When ordered In0.75Ga0.25N in P3m1 (under biaxial strain of +0.5% in the (0001) plane) is calculated with HSE06 hybrid DFT, the calculated minimum direct band gap is 1.003 eV.
We ran DFT (PBE) on Ag2 O7 P2 Pd1 in C2/c (under biaxial strain of -2% in the (010) plane) and found that its calculated minimum direct band gap is 1.248 eV.